Computed values

monoclinic ZrTaSi2 [P21/m] / r2SCAN / density of electronic states g(E) within roughly 0.2 eV on either side of the Fermi level 0.413 states/eV per atom
monoclinic Ge3Pb3C2 [Cm] / BLYP (remark: doubtful: it relaxed to a cell whose proportions differ from the given one's by over 8%) / density of electronic states g(E) within roughly 0.2 eV on either side of the Fermi level 0.346 states/eV per atom
Ba2Ag [P-3m1] / TPSS / density of electronic states g(E) within roughly 0.2 eV on either side of the Fermi level 1.020 states/eV per atom / average Fermi velocity 3.648 10⁵ m/s
CrB-type vanadium monoboride, (100)-plane biaxial strain: +2.4% / PBEsol / density of electronic states g(E) within roughly 0.2 eV on either side of the Fermi level 0.328 states/eV per atom / average Fermi velocity 3.946 10⁵ m/s / E_strained − E_unstrained 19.96 meV atom⁻¹ / ⟨σ∥⟩ (tension positive) 14.42 GPa
InGaAl2N3P [Pm] / PBEsol / density of electronic states g(E) within roughly 0.2 eV on either side of the Fermi level 0.061 states/eV per atom
Pt3Zn2Sb [P-3m1] / r2SCAN / density of electronic states g(E) within roughly 0.2 eV on either side of the Fermi level 0.290 states/eV per atom / intraband plasma frequency ωp (isotropic average) 5.791 eV / intraband plasma energy for polarisation parallel to the basal plane 5.886 eV / c-axis unscreened plasma energy 5.597 eV / mean ρ0 × λ over crystal directions 13.06 10⁻¹⁶ Ω m² / basal-plane ρλ 12.68 10⁻¹⁶ Ω m²
tetragonal Ta4GaSi [I422] / BEEF-vdW / density of electronic states g(E) within roughly 0.2 eV on either side of the Fermi level 0.558 states/eV per atom
rhombohedral Co3Si2 [R-3m], lattice parameters set to Co3Ge2 values / PBEsol / density of electronic states g(E) within roughly 0.2 eV on either side of the Fermi level 1.047 states/eV per atom / spin polarization ratio near the Fermi energy -44.35 % / maximum local spin moment 0.337 Bohr magnetons
PtRuAl2 [Fm-3m] / GAM / density of electronic states g(E) within roughly 0.2 eV on either side of the Fermi level 0.323 states/eV per atom / average Fermi velocity 4.556 10⁵ m/s
cubic Ir2Au [Fd-3m], lattice parameters set to Ni2Au values / r2SCAN-L / density of electronic states g(E) within roughly 0.2 eV on either side of the Fermi level 1.304 states/eV per atom
tetragonal ZrVGa [P4/nmm] / r2SCAN / density of electronic states g(E) within roughly 0.2 eV on either side of the Fermi level 0.844 states/eV per atom
Ni3Ge [P63/mmc], +2.4% uniaxial strain along [1-100] / r2SCAN-L / density of electronic states g(E) within roughly 0.2 eV on either side of the Fermi level 0.691 states/eV per atom / E_strained − E_unstrained 4.232 meV atom⁻¹ / uniaxial tensile stress (negative in compression) 4.896 GPa
orthorhombic MgZr3Cu2NiAl2 [Amm2] / WC / density of electronic states g(E) within roughly 0.2 eV on either side of the Fermi level 0.685 states/eV per atom
ScIrCoGa [F-43m] / PBEsol / density of electronic states g(E) within roughly 0.2 eV on either side of the Fermi level 0.264 states/eV per atom / average Fermi velocity 3.206 10⁵ m/s / polycrystalline shear modulus in the Voigt-Reuss-Hill approximation 86.40 GPa / E_VRH 224.8 GPa / elastic tensor component C11 280.1 GPa / elastic tensor component C12 142.3 GPa
hexagonal scandium monotelluride [P63/mmc], (0001)-plane biaxial strain: +1.6% / r2SCAN / density of electronic states g(E) within roughly 0.2 eV on either side of the Fermi level 0.605 states/eV per atom / E_strained − E_unstrained 3.481 meV atom⁻¹ / ⟨σ∥⟩ (tension positive) 1.379 GPa
tetragonal CaZn2In [P4/mmm], lattice parameters set to CaAu2In values / LDA / density of electronic states g(E) within roughly 0.2 eV on either side of the Fermi level 0.522 states/eV per atom / average Fermi velocity 7.582 10⁵ m/s
TaRhNi4 [F-43m] / r2SCAN / density of electronic states g(E) within roughly 0.2 eV on either side of the Fermi level 1.030 states/eV per atom
trigonal Co2Zn2Ge [P-3m1], under uniaxial strain of -0.8% in the [11-20] direction / PBEsol / density of electronic states g(E) within roughly 0.2 eV on either side of the Fermi level 0.616 states/eV per atom / E_strained − E_unstrained 0.468 meV atom⁻¹ / uniaxial tensile stress (negative in compression) -1.368 GPa
tetragonal LaAg3Ga [I4mm] / optB88-vdW / density of electronic states g(E) within roughly 0.2 eV on either side of the Fermi level 0.712 states/eV per atom
cubic Co3PdC [Pm-3m] / N12 / density of electronic states g(E) within roughly 0.2 eV on either side of the Fermi level 1.144 states/eV per atom / spin polarization ratio near the Fermi energy -61.20 % / maximum local spin moment 0.947 Bohr magnetons
hexagonal Sr3PdAl3Ge2 [P-62m], lattice parameters set to Ca3PdAl3Ge2 values / r2SCAN (remark: doubtful) / density of electronic states g(E) within roughly 0.2 eV on either side of the Fermi level 0.381 states/eV per atom
D03 triiron aluminide / PBEsol+SOC / density of electronic states g(E) within roughly 0.2 eV on either side of the Fermi level 0.948 states/eV per atom / maximum local spin moment 2.396 Bohr magnetons / largest magnitude of the atomic orbital moment μL 0.073 Bohr magnetons [measured: ordered moment 1.46 μB (D03, for Fe, 298 K, A site, neutron diffraction)]
MgRh2 [Fd-3m] / PBEsol / density of electronic states g(E) within roughly 0.2 eV on either side of the Fermi level 1.058 states/eV per atom / polycrystalline shear modulus in the Voigt-Reuss-Hill approximation 65.32 GPa / E_VRH 173.6 GPa / elastic tensor component C11 228.9 GPa / elastic tensor component C12 138.5 GPa / elastic tensor component C44 83.63 GPa
AgInSn [P63mc] / PBEsol / density of electronic states g(E) within roughly 0.2 eV on either side of the Fermi level 0.444 states/eV per atom / intraband plasma frequency ωp (isotropic average) 7.192 eV / intraband plasma energy for polarisation parallel to the basal plane 7.357 eV / c-axis unscreened plasma energy 6.852 eV / mean ρ0 × λ over crystal directions 10.15 10⁻¹⁶ Ω m² / basal-plane ρλ 9.993 10⁻¹⁶ Ω m²
α-diplatinum silicide, under uniaxial strain of +2% in the [001] direction / r2SCAN / density of electronic states g(E) within roughly 0.2 eV on either side of the Fermi level 0.230 states/eV per atom / average Fermi velocity 11.56 10⁵ m/s / intraband plasma frequency ωp (isotropic average) 7.459 eV / intraband plasma energy for polarisation parallel to the basal plane 6.270 eV / c-axis unscreened plasma energy 9.395 eV / mean ρ0 × λ over crystal directions 11.05 10⁻¹⁶ Ω m²
orthorhombic TaW3Ag2 [Cmmm] / rVV10 / density of electronic states g(E) within roughly 0.2 eV on either side of the Fermi level 0.638 states/eV per atom
orthorhombic InAl5 [Pmmm], lattice parameters set to AgAl5 values / LDA / density of electronic states g(E) within roughly 0.2 eV on either side of the Fermi level 0.377 states/eV per atom
Fe4HfSi3 [P4/mmm] / r2SCAN (remark: doubtful: the average over energy may be far from the value at the Fermi level itself, and can even change the other way) / density of electronic states g(E) within roughly 0.2 eV on either side of the Fermi level 0.283 states/eV per atom
orthorhombic NbZr3 [Pmm2], lattice parameters set to HfZr3 values / LDA / density of electronic states g(E) within roughly 0.2 eV on either side of the Fermi level 1.548 states/eV per atom / average Fermi velocity 3.214 10⁵ m/s
MoPt [Pmma], +2.4% shear strain between [010] and [001] / PBEsol+SOC / density of electronic states g(E) within roughly 0.2 eV on either side of the Fermi level 0.771 states/eV per atom / average Fermi velocity 3.463 10⁵ m/s
Zn2GaAl2 [I4/mmm] / LDA / density of electronic states g(E) within roughly 0.2 eV on either side of the Fermi level 0.296 states/eV per atom
TiAgZnSn [P4mm] / GAM / density of electronic states g(E) within roughly 0.2 eV on either side of the Fermi level 0.613 states/eV per atom / average Fermi velocity 3.026 10⁵ m/s